Simulation summary

compound, symmetry, case, functional, result
triclinic RuCaO4, P-1, "double counting: following, bands: r2scan, kelvin: 600", "r2SCAN+DMFT at 600 K, paramagnetic", "DMFT long-time local moment along one axis in the paramagnetic state, maximum over sites 1.30 μB; max. local √⟨m_z²⟩ (DMFT) 1.97 μB"
tetragonal Co2MgK3F9, P4/mmm, "u: 6.0, double counting: following, bands: pbesol, kelvin: 600", "PBEsol+DMFT at 600 K with U = 6 eV, paramagnetic", "DMFT long-time local moment along one axis in the paramagnetic state, maximum over sites 2.91 μB; max. local √⟨m_z²⟩ (DMFT) 2.93 μB"
rhombohedral Ru2Ba3O9, R-3c, -, "r2SCAN+DMFT at 600 K, paramagnetic", "DMFT long-time local moment along one axis in the paramagnetic state, maximum over sites 0.98 μB; charge gap of the paramagnetic DMFT solution 0.0 eV"
orthorhombic VMgO3, Cmcm, "u: 8.0, double counting: following, kelvin: 600", "r2SCAN+DMFT at 600 K with U = 8 eV, paramagnetic", "DMFT long-time local moment along one axis in the paramagnetic state, maximum over sites 1.01 μB; max. local √⟨m_z²⟩ (DMFT) 1.56 μB"
Ni5O4(AsO4)2, P-1, "double counting: following, kelvin: 600", "r2SCAN+DMFT at 600 K, paramagnetic", "DMFT long-time local moment along one axis in the paramagnetic state, maximum over sites 1.74 μB"
triclinic Mo4La5O16, P1, -, "r2SCAN+DMFT at 600 K, paramagnetic", "DMFT long-time local moment along one axis in the paramagnetic state, maximum over sites 2.64 μB"
rhombohedral NiMg3O4, R-3m, "double counting: following, bands: r2scan, kelvin: 600", "r2SCAN+DMFT at 600 K, paramagnetic", "DMFT long-time local moment along one axis in the paramagnetic state, maximum over sites 1.89 μB; max. local √⟨m_z²⟩ (DMFT) 1.92 μB"
rhombohedral Cr3AlMg2S8, R-3m, -, "r2SCAN+DMFT at 600 K, paramagnetic", "DMFT long-time local moment along one axis in the paramagnetic state, maximum over sites 3.10 μB"
monoclinic sodium nickel oxide, -, "double counting: following, bands: r2scan, kelvin: 600", "r2SCAN+DMFT at 600 K, paramagnetic", "DMFT long-time local moment along one axis in the paramagnetic state, maximum over sites 0.98 μB"
triclinic RuNa4O4, P-1, "double counting: following, bands: r2scan, kelvin: 600", "r2SCAN+DMFT at 600 K, paramagnetic", "DMFT long-time local moment along one axis in the paramagnetic state, maximum over sites 1.59 μB; max. local √⟨m_z²⟩ (DMFT) 2.02 μB"